DFT results

compound & case & functional & remark & log10 of the rate constant of crossing the barrier in s⁻¹ (from the adsorbed state, 25 °C) & log10 of the rate constant of crossing the barrier in s⁻¹ (from the adsorbed state, 250 °C) & log10 of the rate constant of crossing the barrier in s⁻¹ (from the adsorbed state, 600 °C) \\
\hline
Si(100)(2×1)-H, one H atop each dimer atom & etch step (*Si)2(*SiH)GeF + HF(g) + H2O(g) → (*Si)(*SiH)GeF2 + *SiH + H2O(g) (HF breaking the Ge-Si back bond, with H2O as the proton's relay; Ge in place of the reacting Si atom), simulation cell with a 1.18 nm² cross-section parallel to the surface & transition-state theory on ωB97M-V//r²SCAN+rVV10 & r2SCAN+rVV10 missed its lab check on barriers & -21.8 & -7.4 & 0.2 \\